Calculated properties

At the rev-vdW-DF2 level, hexagonal Mo3SnS8 (P-6m2, No. 187) (under biaxial strain of -0.5% in the (0001) plane) shows a computed energy band gap of 0.0 eV.
In the lab, YAlO3 (orthorhombic perovskite, Pnma) shows a density of 5.35 g/cm³. At the GGA-PBEsol level, rhombohedral YAlO3 (R32, No. 155) shows a length of lattice vector a of 5.335 Å, a length of lattice vector c of 13.77 Å, a ρ of 4.812 g/cm3, a mean nearest-neighbor separation of 2.007 Å and a shortest interatomic distance involving Al of 1.966 Å.